Simulation summary

- LaRh2Ti2 (I4/mmm, no. 139): DFT-r2SCAN field gradient Vzz (La) 2.87 ×10²¹ V/m², field gradient's asymmetry (La) 0.00, quadrupole coupling size (La) 14.3 MHz, highest NQR line (La) 3.06 MHz, field gradient Vzz (Ti) 4.14 ×10²¹ V/m², field gradient's asymmetry (Ti) 0.00
- Ga7Mg3Pd2 (C2/c, no. 15): DFT-r2SCAN formation energy -0.36 eV per atom
- AuMn5Pd4 (P4/mmm, no. 123): DFT-r2SCAN formation energy -0.49 eV per atom
- GeRh2Zn (Fm-3m, no. 225): DFT-r2SCAN states at the Fermi level 0.35 per eV per atom
- Br5Ca2Cs3I2 (I4/mmm, no. 139): r2SCAN+rVV10 shear modulus 8.1 GPa, Young's modulus 21.2 GPa, Poisson ratio 0.31, density 3.90 g/cm³, hydrostatic bulk modulus 18.6 GPa, universal anisotropy index 3.2
- Pd3Pt4Ti (I4/mmm, no. 139): DFT-r2SCAN bulk modulus 227 GPa
- Ag5Au2Ge (Pbam): DFT-r2SCAN states at the Fermi level 0.31 per eV per atom
- Ir5MnTi6 (Cmmm, no. 65): DFT-r2SCAN plasma frequency 4.51 eV, rms Fermi velocity 3.95 ×10⁵ m/s, resistivity times mean free path 10.5 ×10⁻¹⁶ Ω m², lowest plasma frequency 3.49 eV, highest plasma frequency 5.99 eV, resistivity times mean free path along best axis 6.03 ×10⁻¹⁶ Ω m²
- CaK2O4Ti (Pmn21, no. 31): DFT-r2SCAN electron mass (along c) 0.62 m_e, electron mass (along a) 0.69 m_e, electron mass (along b) 0.78 m_e
- Pd2Ta3 (I4/mmm, no. 139): DFT-r2SCAN interband ε2 (0.5 eV) 51, interband ε2 (0.75 eV) 47, interband ε2 (1 eV) 33, interband ε2 (1.25 eV) 26, interband ε2 (1.5 eV) 17, interband ε2 (2 eV) 18
- AlCuSeTe (Cc, no. 9): DFT-r2SCAN electron density of states mass 0.15 m_e, effective density of conduction states at 300 K 1.4e+18 per cm³, distance to the next conduction band 0.31 eV, hole mass 0.59 m_e, hole density of states mass 0.70 m_e, effective density of valence states at 300 K 1.5e+19 per cm³
- Y2Fe2Rh2IrB4 (Fmmm): DFT-r2SCAN electrons per atom (filled shells, Y 4d) 1.9, band centre from the Fermi level (filled shells, Y 4d) -3.07 eV, electrons per atom (filled shells, Fe 3d) 6.7, band centre from the Fermi level (filled shells, Fe 3d) -2.85 eV, electrons per atom (filled shells, Rh 4d) 8.2, band centre from the Fermi level (filled shells, Rh 4d) -4.04 eV